crystal & space group & system & method & remark & result \\
\hline
RbLaZr$_{2}$O$_{6}$ & Amm2 & - & DFT-PBE & - & hole effective mass m$_{h}$* harmonically averaged over directions 1.436 m_e \\
Ag$_{2}$CO$_{3}$ & P6$_{3}$/mmc & - & mBJ & doubtful & hole effective mass m$_{h}$* harmonically averaged over directions 1.927 m_e \\
Au$_{2}$BiAsO$_{8}$ & C2 & uniaxial strain ∥ [100]: +1% & PW91 & - & hole effective mass m$_{h}$* harmonically averaged over directions 4.515 m_e \\
Li8SnO6 & R-3 & -1% biaxial strain in the (10-10) plane & DFT-PBEsol & doubtful & hole effective mass m$_{h}$* harmonically averaged over directions 2.034 m_e \\
TaSbO$_{5}$ & Pm & (100) plane strained biaxially by +0.8% & DFT-PBE & - & hole effective mass m$_{h}$* harmonically averaged over directions 2.054 m_e \\
ordered AlP$_{0.25}$As$_{0.75}$ & Cm & (001) plane strained biaxially by -2.25% & DFT-PBEsol & - & hole effective mass m$_{h}$* harmonically averaged over directions 0.344 m_e; E$_{strain}$ 9.793 meV atom⁻¹; average in-plane stress (σ$_{xx}$ + σ$_{yy}$)/2 (tensile > 0) -3.161 GPa \\
AsNbO$_{4}$ & Pnna & - & DFT-PBE & doubtful & hole effective mass m$_{h}$* harmonically averaged over directions 3.402 m_e \\
Al$_{7}$As$_{6}$Sb & I$\bar{4}$m2 & - & DFT-PBEsol & doubtful & hole effective mass m$_{h}$* harmonically averaged over directions 0.273 m_e \\
WMoO6 & - & sheet, -2% uniaxial strain in its plane, at right angles to a shortest lattice vector & DFT-PBE & - & hole effective mass m$_{h}$* harmonically averaged over directions 1.168 m_e; E$_{strain}$ 4.056 meV atom⁻¹; in-plane uniaxial stress (+ tensile, − compressive) -3.424 N/m \\
ordered InCl$_{0.5}$I$_{0.5}$ & Amm2 & (001) plane strained biaxially by +3.6% & GLLB-SC & - & hole effective mass m$_{h}$* harmonically averaged over directions 0.379 m_e \\
orthorhombic NaOH & - & uniaxial strain ∥ [100]: -1% & WC & doubtful & hole effective mass m$_{h}$* harmonically averaged over directions 2.206 m_e \\
ordered AlSe$_{0.75}$S$_{0.25}$ & P3m1 & - & DFT (LDA) & - & hole effective mass m$_{h}$* harmonically averaged over directions 0.418 m_e \\